{"compound": "tiemannite (HgSe)", "system": "(110) slab, 6.6 Å film", "method": "hybrid DFT (HSE06)", "calculated smallest direct gap [eV]": 1.390, "measured": "bulk HgSe (F-43m): band gap 0.0 eV (zero-gap material)"}